Simulation summary

[r2SCAN+rVV10] hydroxylated α-cristobalite SiO2(101) (single silanols, 4.9 OH/nm²), band of the C-C stretch of CH bonded to two C and Hf (mixed with the bend of CH bonded to two C and Hf; the higher in wavenumber of 2 such; 4 modes per cell) at the reacting site after the step O-H* + HfCp2Cl2 → O-Hf(C5H5)2Cl* + HCl, 1.6 nm² cell (remark: not checked against measurements; the product may have lower forms): infrared intensity per cell for polarization perpendicular to the surface = 1.4 km/mol
[PBEsol + Landauer transport] Mn at the Σ5 (310)[001] symmetric tilt grain boundary of Ir (fcc), substituting for Ir, 4.28 solute atoms per nm² (remark: the same calculation in r2SCAN missed its lab check on pure metals' clean boundaries; the solute changed the boundary's structure; what a magnetic solute adds depends strongly on the functional; may not be converged): RA_↑ = 1.66 fΩ m², spin-resolved specific resistance (spin down) = 1.41 fΩ m²
[HSE06 ΔSCF on r2SCAN geometries] amorphous-phase InGaZnO4, Zn atom (with a share of the trapped electrons; neighbours O at 2.08, 2.08, 2.08 and 2.30 Å; nearest metal Zn at 2.53 Å; 1.79 Å from the defect) at an O vacancy with one H 3.5 Å away (charge -1; as H on metal; the missing O was bonded to 3 In and 1 Zn; the metals nearest to the vacant site are Zn at 1.5 Å, Zn at 1.7 Å, Zn at 1.8 Å, Zn at 2.4 Å and Zn at 3.2 Å) (remark: not checked against measurements; a learned potential made the glass; metals trap two of the electrons, and in HSE06 such forms are almost never as stable as charge +1; includes a lasting rearrangement of the glass; without the cell's charged background, about 0.2 eV higher per unit of positive charge): ΔBE(Zn 2p) relative to the Zn mean in the defect-free film = -0.07 eV
[r2SCAN+rVV10] free-standing (011) slab of polar orthorhombic (Pca21) Hf0.5Zr0.5O2 with 8 cation layers, polar axis c, Hf and Zr in alternate planes, with 3 HCl taken up on each face per 37 Å² cell (remark: not checked against measurements; it may have no barrier to the lower form; only metastable): average bond length of H2O coordinated to 1 cation on the negatively polarized surface = 2.25 Å, average QTAIM charge of H2O with 1 cation neighbor at the surface with negative polarization charge = 0.03 e
[rev-vdW-DF2] decomposition of chemisorbed or physisorbed Hf(NH3)F2 to surface-bound Hf(NH3)F and F on Hf/N-terminated HfN(100) (remark: this method puts whole depositions too far uphill): reaction energy for separately adsorbed reactants and products = 0.96 eV
[rev-vdW-DF2] CH3CH(CH3)NC(C)NCH(CH3)CH3(ads) → CH3CH(CH3)NCC(ads) + CH3CH(CH3)N(ads) on mixed-terminated (Co/Si) CoSi2(110) (remark: this method missed its lab check): reaction barrier measured from the adsorbed reactant = 0.75 eV
[HSE06 (partly with r2SCAN force constants) + T-matrix and Boltzmann transport] cubic indium oxide, Ba replacing In, S6-symmetric In site, charge -1, no free-carrier scattering, 1e20 defects/cm³ (remark: the same calculation in r2SCAN missed its lab check on dopants that give free carriers; rough, as an atom is too loosely held to be harmonic): lattice thermal conductivity κL at 300 K in the mass-only approximation for defect scattering = 12.7 W/m·K
[HSE06 on r2SCAN geometries] non-crystalline In–Ga–Zn oxide with [In]:[Ga]:[Zn] = 2:1:2, O atom (bonded to 1 In, 1 Ga and 1 Zn; 3.59 Å from the defect) at interstitial H (charge +1; as a hydroxyl; nearest metals In at 2.6 Å, In at 2.7 Å, Ga at 2.7 Å, In at 2.8 Å and In at 3.0 Å) (remark: such values missed their lab check; a learned potential made the glass): ¹⁷O quadrupole coupling constant (C_Q) = 6.23 MHz
[ωB97M-V//ωB97X-D3(BJ)] gas-phase dissociation Ge(hmds)2⁺ → Ge(hmds) + hmds⁺ (rearranged), hmds: bis(trimethylsilyl)amido (remark: not checked against measurements): energy of dissociation at 0 K = 2.01 eV
[harmonic transition-state theory on optB88-vdW//rev-vdW-DF2] N2H4* → 2 NH2* on Cl-precovered Mo(321) (7.2 Cl/nm²), 1.11 nm² cell (remark: the same calculation in rev-vdW-DF2 missed its lab check on clean surfaces' barriers): log10 of the forward rate constant in s⁻¹ at 200 °C = 8.5, log10 of the forward rate constant in s⁻¹ at 300 °C = 9.4, log10 of the forward rate constant in s⁻¹ at 400 °C = 10.0, log10(k_rev/s⁻¹) at 300 °C, per site at unit coverages = -14.7
[r2SCAN+rVV10] quarter-monolayer O on Pt(111), fcc hollow sites, (2×2) periodicity, reaction Pt(MeCp)Me3 → C9H15Pt* + H* (dissociative adsorption), 1.07 nm² cell (remark: its electronic state is in doubt): ZPE(TS) − ZPE(adsorbed state) = -0.15 eV, ZPE(TS) − ZPE(separated reactants) = -0.15 eV, ΔZPE_ads before reaction = 0.00 eV, zero-point vibrational energy (ZPVE) correction to the reaction energy of the product relative to the separated reactants = -0.13 eV
[HSE06 on r2SCAN geometries] amorphous oxide of Ga and Zn in the atomic ratio 5:1, Ga atom (with a share of the trapped electrons; neighbours O at 1.87, 1.89 and 1.95 Å; nearest metal Ga at 2.39 Å; 4.68 Å from the defect) at interstitial H (charge -1; as a hydroxyl; nearest metals Ga at 2.4 Å, Zn at 2.5 Å, Zn at 2.5 Å, Ga at 2.6 Å and Ga at 2.7 Å) (remark: such values missed their lab check; a learned potential made the glass; metals trap two of the electrons; includes a lasting rearrangement of the glass; the sign means little, as η is near 1): quadrupole interaction constant C_Q of the ⁷¹Ga nucleus = 20.9 MHz, asymmetry parameter η of the electric field gradient tensor = 0.98